Simulation summary

According to rev-vdW-DF2, Hf4Ti2SiGe3 (space group Cm) (remark: doubtful: it includes the strain energy of another functional's geometry) has a mixing enthalpy with respect to C2/m Hf2TiSi2 and C2/m Hf2TiGe2 of -11.75 meV atom⁻¹.